According to r2SCAN with HSE06 band edges, a N_i center in zinc-blende ZnSe (μi = μi(pure element) for every species) (remark: a lower state may be missing; not checked against measurements) has a formation energy ΔEf with the Fermi level at the center of the bandgap of 3.75 eV and a ground-state defect charge for EF − EV = Eg/2 of 0.00 e.
According to ωB97M-V//ωB97X-D3(BJ), the gas-phase dissociation SiCl3(NiPr2)⁺ → SiCl2(NiPr2)⁺ + Cl (remark: not checked against measurements) has an energy change on dissociation at 0 K of 2.91 eV.
According to r2SCAN, a H_i center in cobalt disilicide (space group #225) (remark: not checked against measurements) has a formation energy above that of the most favorable H site, at the Co-rich extreme where the formation energy of a native defect falls to zero of 0.00 eV, a formation energy above that of the most favorable H site, at the Si-rich extreme where the formation energy of a native defect falls to zero of 0.00 eV and a relative formation energy of H (most stable site = 0) at chemical potentials midway between the two limits of 0.00 eV.
According to DD-PBE0, a peroxy linkage formed by self-trapped holes (charge state +2) in an amorphous oxide of In and Ga in the atomic ratio 1:2 (on atoms up to a few Å from a valence-band-edge O atom initially bound to Ga at 1.80 Å and to In at 2.13 and 2.20 Å) (remark: a learned potential made the glass; not checked against measurements, and a related check on crystals missed; one site in one model) has a (2+/0) defect level below the bottom of the conduction band of 2.14 eV and a (2+/0) defect level above the top of the valence band of 1.76 eV.
According to optB88-vdW//rev-vdW-DF2, adsorbed WBr5 + adsorbed H → adsorbed WBr4 + adsorbed HBr on Si-terminated tetragonal WSi2(112) (remark: this method puts whole depositions too far uphill; the surface itself rearranges) has a reaction energy E_rxn, non-interacting separate adsorbates of 1.27 eV.
According to RPBE//r2SCAN+rVV10, the reaction Mg(C5H5)2(g) → MgC5H5* + C5H5* (dissociative adsorption; MgC5H5 goes to the Ga atom and C5H5 to the P atom) at two top atoms that surface each other across a trough (bare Ga and bare P) on clean GaP(110) (1.25 nm² cell) (remark: r2SCAN+rVV10 missed its lab check on barriers; the saddle covers only part of the step) has an activation barrier from the adsorbed state of 1.36 eV, an apparent barrier referenced to separated reactants of 1.64 eV, a reverse barrier (from the adsorbed state) of 0.18 eV and an energetic span δE, max(Ej − Ei) with state j after state i of 1.64 eV.
At the rev-vdW-DF2 level, the elementary step CH3CH(CH3)CHC(CH3)CH3* + * → CH3C(CH3)CHC(CH3)CH3* + H* on Ru(0001) (remark: this method missed its lab check) shows a barrier height from the adsorbed reactant to the transition state of 0.19 eV and an ETS relative to the gas-phase reactant of -1.16 eV.
According to harmonic transition-state theory on rev-vdW-DF2, the reaction Ti(CH3CH(CH2)CH3)F3* + H* → TiF3* + CH3CH(CH3)CH3* on Al-terminated γ-TiAl(110) (remark: this method missed its lab check on barriers; a much lower path may exist) has a log10(kf/s⁻¹) at 200 °C, per site at unit coverages of 0.6, a log10(kf/s⁻¹) at 300 °C, per site at unit coverages of 2.9, a log10(kf/s⁻¹) at 400 °C, per site at unit coverages of 4.5 and a log10 of the backward rate constant in site⁻¹ s⁻¹ at 300 °C and unit coverages of 5.2.
According to a collision-limit estimate on ωB97M-V//PBE0-D3(BJ) with Lindemann falloff, the gas-phase reaction Ir(EtCp)(CO)2 → Ir(EtCp)(CO) + CO (remark: not checked against measurements; a ground state's spin is unsure; the products need a change of spin) has a log10 of the upper-bound first-order rate constant (s⁻¹) at 300 °C under 100 Pa of N2 of -5.8.
At the HSE06 on r2SCAN+rVV10 geometries level, monoclinic (P21/c) ZrO2 with Ca on 3.12% of the cation sites and compensating vacancies on 1.56% of the O sites (clamped to the polar phase's (001) plane at -2% biaxial strain, in its own lowest orientation, one quasi-random Zr31CaO63 cell) (remark: not checked against measurements) shows a highest occupied state relative to that of the polar Pca2_1 film (anion alignment) of -0.12 eV and a CBM relative to the polar Pca21 film's CBM, anion-aligned of 0.08 eV.
At the HSE06 level, O_i-N_i in c-silicon (charge 0, spin 1/2, about Cs symmetry, nucleus: Si with 4 Si at 2.37 to 2.43 Å, 3.3 Å from the atom with the most spin) (remark: this charge is never the stable one; the isotropic part lacks core polarization) shows a ²⁹Si principal hyperfine coupling constant (smallest in magnitude) of -52.1 MHz, a ²⁹Si hyperfine parameter A2 (principal values ordered by magnitude) of -59.8 MHz and a largest-magnitude principal value of the ²⁹Si hyperfine tensor of -62.9 MHz.
At the r2SCAN level, an O atom (bonded to 1 In, 1 Ga and 1 Zn; 3.88 Å from the defect) at an O vacancy (charge +2; the missing O was bonded to 2 In, 1 Ga and 1 Zn; nearest metals In at 2.0 Å, Zn at 2.2 Å, Ga at 2.3 Å, In at 2.7 Å and Zn at 3.3 Å) in amorphous In-Ga-Zn oxide (In:Ga:Zn = 1:3:6) (remark: such values missed their lab check; a learned potential made the glass; includes a lasting rearrangement of the glass) shows a ¹⁷O NMR quadrupolar coupling parameter C_Q of 6.12 MHz and a quadrupole asymmetry parameter η of 0.48.
According to r2SCAN+rVV10, the reaction Cl* + H* → HCl(g) (recombinative desorption) at an atom of a step's edge and a top atom bonded to it (C-Cl and Si-H) on bilayer-stepped 4H-SiC(0001), otherwise H-saturated (2.62 nm² slab cell) (remark: other bonds change too; the saddle covers only part of the step; the surface rearranged as it relaxed) has a zero-point correction to the activation barrier of -0.12 eV.
At the ωB97M-V//ωB97X-D3(BJ) level, the gas-phase dissociative ionization e⁻ + GeHFCl2 → GeFCl2⁺ + H + 2 e⁻ (remark: not checked against measurements) shows a thermodynamic threshold (T = 0 K) of 12.25 eV.
According to r2SCAN, InAs (F-43m) with Sn on 6.25% of the In sites (1.1×10²¹ cm⁻³) (periodic array of neutral dopants, at the undoped r2SCAN+rVV10 lattice, no spin-orbit coupling) (remark: the same calculation in HSE06 missed its lab check; the sampled k-points may miss some valleys) has an upward shift of the absorption onset energy (pristine host, same electron density, uniform neutralising background) of 1.555 eV, an electron optical effective mass (undoped host, same electron concentration, jellium background) of 0.256 m0 and an unscreened plasma frequency of the undoped host with the same number of electrons in a jellium background of 2.45 eV.
According to r2SCAN, a Ga atom (bonded to 4 O; 3.94 Å from the defect) at an O vacancy holding one H (charge +1; as H on metal; the missing O was bonded to 1 Ga and 3 Zn; nearest metals Ga at 1.9 Å, Zn at 2.1 Å, Zn at 2.7 Å, Zn at 3.3 Å and Zn at 3.4 Å) in low-density amorphous structure of InGaZnO4 at 5.53 grams per cubic centimetre (remark: not checked against measurements; a learned potential made the glass; without the cell's charged background, about 0.2 eV higher per unit of positive charge; with the core hole its sign may differ) has a Ga 1s binding energy shift without final-state effects, relative to the Ga average in the defect-free film of 0.35 eV and an initial-state ΔBE(Ga 1s) vs. the same atom without the defect of 0.01 eV.